Simulation summary

PET-OMat-S (machine-learned potential) run on CaF2-type cobalt disilicide, Ge_Si, substituted fraction x = 1/16 finished: substitution energy = 0.6 eV
GGA-PBE run on orthorhombic Ge1 O4 Ti1 (Cmmm), Sc_Ti, substituted fraction x = 1/4 finished: substitution energy = 1.2 eV
PET-OMAD-S (machine-learned potential) run on FeB-type titanium monosilicide (Pnma), Ge_Si, substituted fraction x = 1/16 finished: substitution energy = 0.4 eV
LDA run on trigonal Nb1 S3 Se1 W1 (P3m1), Bi_Nb, substituted fraction x = 1/4 (remark: doubtful: it includes the strain energy of another functional's geometry) finished: substitution energy = 5.2 eV
GGA-PBEsol run on Cu2ZnSnS4 (I-4), Nb substituting for Sn, 1 in 4 finished: substitution energy = -0.5 eV
PET-MAD-S 1.6 (machine-learned potential) run on rhombohedral Al4 Cu1 Pt3 (R3), Cd_Cu, substituted fraction x = 1/4 finished: substitution energy = 1.1 eV
MACE-MPA-0 (machine-learned potential) run on monoclinic ordered W0.5Mo0.5Si2 (P2), Re_W (site 2 of 2), substituted fraction x = 1/6 finished: substitution energy = 0.2 eV
GGA-PBE run on C49-titanium disilicide, W_Ti, substituted fraction x = 1/10 (remark: doubtful: it includes the strain energy of another functional's geometry) finished: substitution energy = 2.0 eV
PET-OMat-S+D3(BJ) (machine-learned potential) run on SrF2 (I4/mmm), La substituting for Sr, under -2.25% of biaxial strain in the (001) plane, 1 in 8 finished: substitution energy = 1.7 eV
GGA-PBEsol run on rock-salt NaBr (Fm-3m), Pb substituting for Na, 1 in 16 finished: substitution energy = 3.8 eV
GGA-PBE run on tetragonal ordered Ga0.5Al0.5P (P-4m2), In_Al, substituted fraction x = 1/8 finished: substitution energy = 0.9 eV
rev-vdW-DF2 run on hexagonal ordered W0.5Mo0.5Te2 (P-6m2), Cl_Te (next to 3 Mo), substituted fraction x = 1/16 finished: substitution energy = -0.1 eV
GGA-PBE run on tetragonal As2 In3 Sb1 (I-4m2), Si_Sb, substituted fraction x = 1/5 (remark: doubtful) finished: substitution energy = 1.1 eV
PET-OMat-S+D3(BJ) (machine-learned potential) run on triclinic Mn4Al11, Co_Mn (site 1 of 2), substituted fraction x = 1/8 finished: substitution energy = -0.3 eV
r²SCAN+rVV10 run on ThNi2B2C (I4/mmm), Cu substituting for Ni, 1 in 10 finished: substitution energy = 0.7 eV
WC run on cubic gallium(III) phosphide, Si_P, substituted fraction x = 1/16 (remark: doubtful: it includes the strain energy of another functional's geometry) finished: substitution energy = 1.7 eV
r²SCAN run on chalcopyrite magnesium silicon arsenide, S_As, substituted fraction x = 1/16 finished: substitution energy = 0.3 eV
GGA-PBE run on cubic F6 Nb1 Zr1 (Fm-3m), Ta_Zr, substituted fraction x = 1/4 finished: substitution energy = 3.7 eV
r²SCAN run on HfTaAlC (P-3m1), N substituting for C (next to 6 Ta), 1 in 8 (remark: doubtful) finished: substitution energy = -0.5 eV
GGA-PBEsol run on monoclinic Mn1 O5 Si2 (C2/c), Al_Si (4-fold site), substituted fraction x = 1/8 finished: substitution energy = 0.1 eV
SevenNet-0+D3(BJ) (machine-learned potential) run on tetragonal ordered YSc0.5In0.5N2 (P4mm), S_N (next to 4 In, 1 Sc and 1 Y), substituted fraction x = 1/16 finished: substitution energy = 0.5 eV
MACE-MPA-0 (machine-learned potential) run on rhombohedral ordered Sc0.5Ga0.5N (R-3m), Al_Ga, +1% equibiaxial strain in (0001) ∥ cubic {111}, replacing 1 in every 7 finished: substitution energy = -2.1 eV
LDA run on orthorhombic ordered TiSi0.5Ge0.5 (Pmmm), In_Ge, substituted fraction x = 1/8 (remark: doubtful: it includes the strain energy of another functional's geometry) finished: substitution energy = 1.1 eV
GGA-PBE run on monoclinic ordered Hf0.25Ti0.75Si0.75Ge0.25 (Pm), Ta_Ti (site 3 of 3), substituted fraction x = 1/12 finished: substitution energy = 0.7 eV
GGA-PBE run on tetragonal ordered PbZr0.5Ti0.5O3 (P4mm), N_O (next to 1 Zr), substituted fraction x = 1/24 finished: substitution energy = 5.2 eV
PET-MAD-S 1.6 (machine-learned potential) run on CuPt-ordered Ga0.5Al0.5As, Sb_As (next to 1 Al and 3 Ga), substituted fraction x = 1/14 finished: substitution energy = 0.7 eV
PBE+D3(BJ) run on rhombohedral ordered Cd0.5Hg0.5S0.5Te0.5 (R3m), Se_Te, substituted fraction x = 1/7 (remark: doubtful: it includes the strain energy of another functional's geometry) finished: substitution energy = -0.5 eV
PET-OMAD-S (machine-learned potential) run on orthorhombic HfSiO4 (hafnium orthosilicate) (Cmmm), Sc_Hf, substituted fraction x = 1/4 finished: substitution energy = 2.0 eV
GGA-PBE run on SnGe6Si3 (R3m), Bi substituting for Ge (site 3 of 6), 1 in 18 (remark: doubtful: it relaxed to a cell whose proportions differ from the given one's by over 8%) finished: substitution energy = 1.2 eV
GGA-PBE run on cubic Ta1 W4 Y1 (F-43m), Mo_Ta, substituted fraction x = 1/4 (remark: doubtful: it includes the strain energy of another functional's geometry) finished: substitution energy = 0.9 eV
GGA-PBEsol run on rhombohedral Ge1 Sb2 Se2 Te2 (R-3m), P_Se, substituted fraction x = 1/8 finished: substitution energy = 0.9 eV
GGA-PBE run on rhombohedral ordered Cd0.5Zn0.5Se0.5Te0.5 (R3m), As_Se, substituted fraction x = 1/7 finished: substitution energy = 1.9 eV